First-principles data

compound, space group, case, method, remark, result
cubic Mo, Im-3m, "sulfur interstitial at a 71° mixed dislocation with Burgers vector b = 1/2⟨111⟩, b = 1/2⟨111⟩, ξ ∥ ⟨111⟩, (110) glide plane, defect repeated periodically every 8.1 Å along the line", RPBE on PBEsol geometries, the same calculation in r2SCAN missed its lab check in other metals, "E_b to the dislocation, positive if attractive 4.45 eV"
hexagonal Co, P63/mmc, "Ag_Co at a basal <a>-type edge dislocation, 1/3⟨11-20⟩(0001) slip system, line direction ξ = ⟨1-100⟩, 1 defect per 8.7 Å of line length", RPBE, the same calculation in r2SCAN missed its lab check in other metals, "E_b to the dislocation, positive if attractive 0.54 eV"
cubic Si, Fd-3m, "substitutional In on the Si site at the 90° Shockley partial dislocation, Burgers vector 1/6⟨112⟩, line along ⟨110⟩, glide plane (111), core structure: glide set, with the single-period reconstruction, one defect per 15.4 Å of line", r2SCAN meta-GGA, this method missed its lab check, "defect–dislocation binding energy at E_F = E_V + 0.08 eV, positive for attraction 0.72 eV; defect–dislocation binding energy at E_F = E_V + 0.59 eV, positive for attraction 0.72 eV"
cubic Rh, Fm-3m, "substitutional In (Rh site) at the 1/2⟨110⟩ dislocation of 60° character, b = 1/2⟨110⟩, ξ ∥ ⟨110⟩, (111) glide plane, defect repeated periodically every 8.0 Å along the line", RPBE on PBEsol geometries, the same calculation in r2SCAN missed its lab check in other metals, "E_b to the dislocation, positive if attractive 0.64 eV"
cubic Al, Fm-3m, "N_i at the pure edge dislocation, b = (1/2)⟨110⟩,, b = 1/2⟨110⟩, ξ ∥ ⟨112⟩, (111) glide plane, defect repeated periodically every 9.8 Å along the line", DFT (PBEsol), the same calculation in r2SCAN missed its lab check, "E_b to the dislocation, positive if attractive 0.34 eV"
cubic As1 Ga1, F-43m, "C replacing Ga at a full screw dislocation, Burgers vector 1/2⟨110⟩, line along ⟨110⟩, core structure: glide set, reconstructed with a double period, one defect per 16.0 Å of line", r2SCAN meta-GGA, this method missed its lab check in Si, "defect–dislocation binding energy at E_F = E_V + 0.14 eV, positive for attraction 1.10 eV; defect–dislocation binding energy at E_F = E_V + 0.79 eV, positive for attraction 1.83 eV"
hexagonal Ga1 N1, P63mc, "H interstitial at the (a+c)-type threading dislocation of mixed character, 1/3⟨11-23⟩ dislocation on (1-100), line parallel to [0001], energetically preferred core among those found, defect–defect distance along the line 10.4 Å", r2SCAN meta-GGA, this method missed its lab check in Si; may not be converged with the cell's size, "dislocation binding energy of the defect with charge +1, positive if attractive 2.32 eV; dislocation binding energy of the defect with charge -1, positive if attractive 3.45 eV"
W, Im-3m, "S on W's site at the 1/2⟨111⟩ screw dislocation, Burgers vector 1/2⟨111⟩, line along ⟨111⟩, one defect per 8.2 Å of line", r²SCAN on PBEsol geometries, this method missed its lab check, "E_b to the dislocation, positive if attractive 1.35 eV"